Calculated properties

## bare amorphous Al2O3, intact adsorbed AlMe3, coverage 0.90 per nm²
r²SCAN on r²SCAN+rVV10 geometries results
remark: one small patch, and a learned potential made the glass; at best metastable, as a reacted form is lower
ΔE_vac (adsorbate-covered minus adsorbate-free surface): -0.33 eV

## arsenic-doped R3m InGaZnO4 with a dopant concentration of 1.4×10²¹ cm⁻³ (11.1% of the zinc sites), crystal with Ga and Zn on separate layers, periodic array of neutral dopants, at the pristine r2SCAN lattice, dopant site point group 1, spin-orbit coupling not included
HSE06 on r²SCAN geometries results
remark: this method missed its lab check; another form is close in energy, and other methods may prefer it
electron optical effective mass: 0.470 m₀
ħω_p: 2.00 eV

## the gas-phase ligand exchange TaH2I3 + AlH3 → TaH3I2 + AlH2I
CCSD(T)//ωB97X-D3(BJ) results
remark: not checked against measurements
298 K reaction enthalpy: 4.1 kJ mol⁻¹

## substitutional La on the Ta site in amorphous TaC, average over sites
PBEsol on r²SCAN geometries results
remark: not checked against measurements; a learned potential made the glass; sites were chosen for an easy hop of the host's atom
solute–vacancy binding energy for an adjacent Ta vacancy (positive = attraction): 1.90 eV

## wurtzite aluminum nitride, sulfur-titanium pair (SN–TiAl), charge +1, spin 1/2, about Cs symmetry, nucleus: S with 3 Al at 2.21 Å and 1 Ti at 2.36 Å, part of the defect, 2.36 Å from the atom with the most spin
PBEsol on HSE06 geometries results
remark: the isotropic part lacks core polarization
A_iso(³³S): -7.99 MHz
anisotropic ³³S hyperfine parameter b (A∥ = a + 2b): -0.62 MHz

## amorphous oxide of In and Zn in the atomic ratio 5:1, O atom (bonded to 4 In; 3.78 Å from the defect) at interstitial H (charge -1; as a hydroxyl; nearest metals In at 2.4 Å, In at 2.7 Å, In at 2.8 Å, In at 2.8 Å and Zn at 3.2 Å)
r2SCAN meta-GGA results
remark: not checked against measurements; a learned potential made the glass; it may ionize in a larger cell; metals trap two of the electrons, and in HSE06 such forms are almost never as stable as charge +1; includes a lasting rearrangement of the glass; without the cell's charged background, about 0.2 eV higher per unit of positive charge; with the core hole its sign may differ
initial-state O 1s core-level shift (CLS) from the mean O binding energy in the defect-free film: 0.54 eV
defect-induced initial-state shift in the O 1s binding energy of the same atom: -0.20 eV

## first saddle point on the pathway for aqueous-phase Si–N cleavage by HF in a Si(NH2)2(OH)–NHSiH3 cluster representing silicon nitride, no further explicit waters, etchant at 1 mol/L, associative path; at this point: Si-F forms
B3LYP-D4/C-PCM results
d(Si–N) for the bond to the leaving group: 1.719 angstrom
imaginary frequency magnitude: 182 1/cm
internuclear distance of the nascent Si–F bond: 2.394 angstrom
∠(forming bond, bond to LG): 173 degrees

## hydroxylated monoclinic HfO2(-111), with 2.3 terminal OH and 2.3 bridging OH per nm², O atom (in C10H14IrO4; bonded to C and Ir, and to Hf of the surface) of the adsorbed product of the step O-H* + Ir(acac)3 → O-Ir(acac)2* + Hacac, coverage 0.76 per nm²
r²SCAN ΔSCF on r²SCAN+rVV10 geometries results
remark: not checked against measurements; the product may have lower forms
core-level O 1s binding-energy shift (relative to O bonded to C and Ir in gaseous Ir(acac)3): 0.76 eV
initial-state part of the O 1s shift (relative to O bonded to C and Ir in gaseous Ir(acac)3): 1.67 eV
final-state (screening) part of the O 1s shift (relative to O bonded to C and Ir in gaseous Ir(acac)3): -0.91 eV

## hydrogenated amorphous silicon (a-Si:H) containing 10% hydrogen (H12Si108 supercell), one Ar atom, at one cell's bottleneck, in a ring of 11 Si atoms, centred 2.18 Å from the nearest atom of the undisturbed glass, closest contact Ar to Si 2.61 Å
r²SCAN+rVV10 results
remark: a learned potential made the glass
hopping distance for the barrier crossing: 3.3 angstrom
greatest start-to-end displacement of an atom of the glass matrix in the activated hop: 0.5 angstrom
single-hop migration barrier from the shallower site (coarser settings): 0.62 eV
migration energy Em for that individual jump from its deeper side, computed with coarser settings: 2.77 eV

## interstitial Ge atom close to the interface of HfO2/SiO2 with Si0.75Ge0.25(001) pseudomorphically strained to Si, 2.3 Å into the amorphous SiO2 from interface 4, the lower (001) face of Si0.75Ge0.25 against SiO2, bonded to 3 O at charge +2, bonded to 1 H + 1 O + 1 Si at charge 0
r2SCAN meta-GGA results
remark: one site in one model; shallow levels aren't counted; the defect moves or rebonds away from this site
stable charge state across the Si0.75Ge0.25 band gap: 0.00 e

## HfZrO4 (HZO) [Pc], aluminum-tungsten pair (AlZr–WHf), polar orthorhombic phase, Hf and Zr in alternate (001) planes, charge -3, spin 1, about C1 symmetry, nucleus: O with 1 Al at 1.83 Å, 1 W at 2.09 Å and 1 Zr at 2.12 Å, 2.09 Å from the atom with the most spin
r²SCAN on HSE06 geometries results
remark: the sign means little, as η is near 1
¹⁷O quadrupole coupling constant: 2.83 MHz

## additional F atom in a-Cu50Ta50, energetically preferred site at half saturation, equilibrated with an ideal F2 gas reservoir, averaged over cells
RPBE on rescaled r²SCAN geometries results
remark: not checked against measurements; a learned potential made the glass
decadic logarithm of the 25 °C gas pressure in bars: -56.9
decadic logarithm of the 100 °C gas pressure in bars: -43.8
decadic logarithm of the 400 °C gas pressure in bars: -20.5

## bare Re(0001), reaction WCl5 → WCl4* + Cl* (dissociative adsorption), 1.05 nm² cell
transition-state theory on rev-vdW-DF2//r²SCAN+rVV10 results
remark: r2SCAN+rVV10 missed its lab check on barriers; a barrierless path may exist; a lower path may exist
common logarithm of the rate constant in s⁻¹ for the adsorbed reactant to cross the barrier at 100 °C: 11.7
common logarithm of the rate constant in s⁻¹ for the adsorbed reactant to cross the barrier at 200 °C: 11.9
common logarithm of the rate constant in s⁻¹ for the adsorbed reactant to cross the barrier at 300 °C: 11.9
common logarithm of the rate constant in s⁻¹ for the adsorbed reactant to cross the barrier at 400 °C: 12.0

## H/Ge(001)-(2×1), H-covered everywhere but the reaction site, reaction GeH2* → Ge* + H2(g) (elimination from an adsorbed fragment; the group's H leaves with one of its own H atoms) bridging neighbouring atoms of two dimers in one row (Ge and Ge), slab model with a 2.56 nm² lateral cell
transition-state theory on ωB97M-V//r²SCAN+rVV10 with a CCSD(T) cluster correction results
remark: not checked against measurements
lg(k/s⁻¹) at 300 °C: -1.2
lg(k/s⁻¹) at 400 °C: 1.1
lg(k/s⁻¹) at 500 °C: 2.7

## melt-quenched amorphous InGaZnO4 (quench rate 3 K/ps), Zn atom (bonded to 5 O; 3.53 Å from the defect) at an O vacancy (charge +2; the missing O was bonded to 2 In and 1 Ga; nearest metals In at 2.0 Å, Ga at 2.1 Å, Ga at 2.5 Å, In at 2.7 Å and Ga at 3.3 Å)
r2SCAN meta-GGA results
remark: such values missed their lab check; a learned potential made the glass
QCC C_Q for Zn-67: 13.2 MHz
electric field gradient asymmetry parameter: 0.84

## TiC (titanium carbide) [Fm-3m], iridium diffusion via vacancies, substitutional on the C site, paired with a C vacancy, chemical potentials limited by the elemental phases or spontaneous vacancy formation, competing compounds neglected
optB86b-vdW on r²SCAN geometries results
remark: the same calculation in r2SCAN missed its lab check; diffusion in real samples may be far faster
Ti-rich activation energy for diffusion via equilibrium vacancies: 1.98 eV
C-rich activation energy for diffusion via equilibrium vacancies: 2.84 eV